DFT results

- tetragonal BaPb2IF5 (No. 129): r²SCAN+rVV10 density 7.21 g/cm³, energy above competing phases -43 meV/atom, cohesive energy 4.47 eV/atom
- alpha-calcium pentafluoroaluminate (No. 15): r²SCAN density 2.95 g/cm³, cohesive energy 5.46 eV/atom
- monoclinic KLuCl4 (No. 13): r²SCAN+rVV10 density 3.32 g/cm³, energy above competing phases 33 meV/atom, cohesive energy 4.32 eV/atom
- ReNCl4 (I4): r²SCAN+rVV10 density 4.20 g/cm³, energy above competing phases 108 meV/atom, cohesive energy 3.65 eV/atom
- monoclinic Mn3O4F (No. 15): r²SCAN+U density 4.64 g/cm³, energy above competing phases 37 meV/atom
- Li4TeO5 (P-1): r²SCAN density 4.29 g/cm³, energy above competing phases -45 meV/atom, cohesive energy 4.19 eV/atom
- MgWMoO7 (R3): r²SCAN+U density 3.60 g/cm³, energy above competing phases 57 meV/atom
- Zr3O5(SeO4) (P-3): r²SCAN+rVV10 density 4.45 g/cm³, energy above competing phases 48 meV/atom, cohesive energy 6.34 eV/atom
- monoclinic Ca2Zr3O8 (No. 6): r²SCAN density 4.72 g/cm³, energy above competing phases 44 meV/atom, cohesive energy 6.97 eV/atom
- Tl2PbZrS4 (C2/c): GGA-PBE density 6.56 g/cm³, energy above competing phases -8 meV/atom, cohesive energy 4.08 eV/atom
- Zr5SnSb3 (P63/mcm): r²SCAN density 7.84 g/cm³, energy above competing phases 3 meV/atom, cohesive energy 5.13 eV/atom, states at Fermi level 0.66 per eV per atom
- NaRh2GaP (Cmcm): r²SCAN+rVV10 density 6.71 g/cm³, energy above competing phases 37 meV/atom, cohesive energy 4.55 eV/atom, states at Fermi level 0.32 per eV per atom
- AgCd2I7 (I212121): GGA-PBE density 1.29 g/cm³, energy above competing phases 32 meV/atom, cohesive energy 1.72 eV/atom
- 2H-cadmium iodide (No. 164): r²SCAN+rVV10 density 5.65 g/cm³, energy above competing phases -80 meV/atom, cohesive energy 2.12 eV/atom; vs measured: density 5.67 g/cm³ (α (C6)), cohesive energy 126 kcal/mol (CdI2 type)
- monoclinic Na2RuOsO6 (No. 14): r²SCAN density 6.71 g/cm³, energy above competing phases 13 meV/atom, cohesive energy 4.78 eV/atom, states at Fermi level 0.01 per eV per atom
- cubic LiI (lithium iodide) (No. 217): GGA-PBE density 2.67 g/cm³, energy above competing phases 34 meV/atom, cohesive energy 2.67 eV/atom; vs measured: LiI (Fm-3m): density 4.08 g/cm³ (theoretical density), cohesive energy 536.62 kJ/mol (298.15 K, atomisation enthalpy at 298 K)